First-principles data

transition-state theory on PBEsol with r²SCAN+rVV10's prefactor gives a Cu monomer on bare AlN(10$\bar{1}$0) (remark: the same calculation in r2SCAN+rVV10 missed its lab check on barriers) an adatom hop rate per path along the second-easiest diffusion direction at 25 °C of 4.7e-07 s⁻¹, an adatom hop rate per path along the second-easiest diffusion direction at 100 °C of 0.0034 s⁻¹, an adatom hop rate per path along the second-easiest diffusion direction at 250 °C of 84 s⁻¹ and an adatom hop rate per path along the second-easiest diffusion direction at 400 °C of 23000 s⁻¹.

transition-state theory on r²SCAN+rVV10 gives a single Ru adatom on 1.5% biaxially tensile-strained Cu(110) (remark: not checked against measurements; the adatom is metastable, as it's lower once it enters or rearranges the surface) an adatom hop rate per path along the second-easiest diffusion direction at 25 °C of 1.8e-19 s⁻¹, an adatom hop rate per path along the second-easiest diffusion direction at 100 °C of 3.6e-13 s⁻¹, an adatom hop rate per path along the second-easiest diffusion direction at 250 °C of 5.4e-06 s⁻¹ and an adatom hop rate per path along the second-easiest diffusion direction at 400 °C of 0.051 s⁻¹.

transition-state theory on RPBE with r²SCAN+rVV10's prefactor predicts that an isolated Mo adatom on W(100) (remark: the same calculation in r2SCAN+rVV10 missed its lab check on barriers) has an adatom hop rate per path along the second-easiest diffusion direction at 25 °C of 5.6e-25 s⁻¹, an adatom hop rate per path along the second-easiest diffusion direction at 100 °C of 1.5e-17 s⁻¹, an adatom hop rate per path along the second-easiest diffusion direction at 250 °C of 4.3e-09 s⁻¹ and an adatom hop rate per path along the second-easiest diffusion direction at 400 °C of 0.00021 s⁻¹.

transition-state theory on r²SCAN+rVV10 predicts that one Ir adatom on O/Mo(110) (θ_O = 0.5 ML, 2×1 order, O in threefold hollows) (remark: this method missed its lab check on barriers; the adatom is metastable, as it's lower once it enters or rearranges the surface; the prefactor is assumed, and may be tenfold off) has an adatom hop rate per path along the second-easiest diffusion direction at 25 °C of 1.1e-16 s⁻¹, an adatom hop rate per path along the second-easiest diffusion direction at 100 °C of 5.5e-11 s⁻¹, an adatom hop rate per path along the second-easiest diffusion direction at 250 °C of 0.00016 s⁻¹ and an adatom hop rate per path along the second-easiest diffusion direction at 400 °C of 0.64 s⁻¹.

transition-state theory on r²SCAN+rVV10 gives a single Si adatom on bare C54-TiSi2(001) (remark: this method missed its lab check on barriers; the thin slab distorts; the surface is metastable, as it has a lower form) an adatom hop rate per path along the second-easiest diffusion direction at 25 °C of 2.2e-09 s⁻¹, an adatom hop rate per path along the second-easiest diffusion direction at 100 °C of 4.4e-05 s⁻¹, an adatom hop rate per path along the second-easiest diffusion direction at 250 °C of 3.6 s⁻¹ and an adatom hop rate per path along the second-easiest diffusion direction at 400 °C of 1900 s⁻¹.

transition-state theory on r²SCAN+rVV10 predicts that an Al monomer on bare NiAl(110) (remark: this method missed its lab check on barriers) has an adatom hop rate per path along the second-easiest diffusion direction at 25 °C of 110 s⁻¹, an adatom hop rate per path along the second-easiest diffusion direction at 100 °C of 14000 s⁻¹, an adatom hop rate per path along the second-easiest diffusion direction at 250 °C of 3.8e+06 s⁻¹ and an adatom hop rate per path along the second-easiest diffusion direction at 400 °C of 8.4e+07 s⁻¹.

transition-state theory on RPBE with r²SCAN+rVV10's prefactor gives an adsorbed Ru monomer on clean NiSi(010) (Miller indices referred to the Pnma cell with shortest edge b) (remark: the same calculation in r2SCAN+rVV10 missed its lab check on barriers; probably depends on the cell's size; the thin slab distorts; the surface is metastable, as it has a lower form) an adatom hop rate per path along the second-easiest diffusion direction at 25 °C of 3.9e-41 s⁻¹, an adatom hop rate per path along the second-easiest diffusion direction at 100 °C of 2.1e-30 s⁻¹, an adatom hop rate per path along the second-easiest diffusion direction at 250 °C of 3.7e-18 s⁻¹ and an adatom hop rate per path along the second-easiest diffusion direction at 400 °C of 2.3e-11 s⁻¹.

transition-state theory on HSE06//r²SCAN+rVV10 with r²SCAN+rVV10's prefactor predicts that a Cu monomer on bare InP(110) (remark: the same calculation in r2SCAN+rVV10 missed its lab check on barriers) has an adatom hop rate per path along the second-easiest diffusion direction at 25 °C of 2.9 s⁻¹, an adatom hop rate per path along the second-easiest diffusion direction at 100 °C of 690 s⁻¹, an adatom hop rate per path along the second-easiest diffusion direction at 250 °C of 350000 s⁻¹ and an adatom hop rate per path along the second-easiest diffusion direction at 400 °C of 1.1e+07 s⁻¹.

transition-state theory on r²SCAN+rVV10 gives a single Co adatom on bare GaN(10-10) (remark: this method missed its lab check on barriers; functionals disagree on its spin) an adatom hop rate per path along the second-easiest diffusion direction at 25 °C of 1.7e-09 s⁻¹, an adatom hop rate per path along the second-easiest diffusion direction at 100 °C of 3.6e-05 s⁻¹, an adatom hop rate per path along the second-easiest diffusion direction at 250 °C of 2.9 s⁻¹ and an adatom hop rate per path along the second-easiest diffusion direction at 400 °C of 1600 s⁻¹.

transition-state theory on RPBE with PBEsol's prefactor predicts that Ru/Ru(10$\bar{1}$0), single adatom (remark: the same calculation in r2SCAN+rVV10 missed its lab check on barriers; functionals disagree on its spin; the slab's magnetism may be an artefact) has an adatom hop rate per path along the second-easiest diffusion direction at 25 °C of 1.3e-06 s⁻¹, an adatom hop rate per path along the second-easiest diffusion direction at 100 °C of 0.0058 s⁻¹, an adatom hop rate per path along the second-easiest diffusion direction at 250 °C of 83 s⁻¹ and an adatom hop rate per path along the second-easiest diffusion direction at 400 °C of 17000 s⁻¹.

transition-state theory on HSE06//r²SCAN+rVV10 with r²SCAN+rVV10's prefactor gives an adsorbed Al monomer on Si(100)-(2×1) with one H at each end of every surface dimer (remark: the same calculation in r2SCAN+rVV10 missed its lab check on barriers) an adatom hop rate per path along the second-easiest diffusion direction at 25 °C of 2.6e+08 s⁻¹, an adatom hop rate per path along the second-easiest diffusion direction at 100 °C of 1.7e+09 s⁻¹, an adatom hop rate per path along the second-easiest diffusion direction at 250 °C of 1.4e+10 s⁻¹ and an adatom hop rate per path along the second-easiest diffusion direction at 400 °C of 4.4e+10 s⁻¹.

transition-state theory on RPBE with rev-vdW-DF2's prefactor gives a single Rh adatom on bare tetragonal W2N(001), of the β-Mo2N type (remark: the same calculation in r2SCAN+rVV10 missed its lab check on barriers; the surface is metastable, as it has a lower form) an adatom hop rate per path along the second-easiest diffusion direction at 25 °C of 8.5e-11 s⁻¹, an adatom hop rate per path along the second-easiest diffusion direction at 100 °C of 2.4e-06 s⁻¹, an adatom hop rate per path along the second-easiest diffusion direction at 250 °C of 0.27 s⁻¹ and an adatom hop rate per path along the second-easiest diffusion direction at 400 °C of 170 s⁻¹.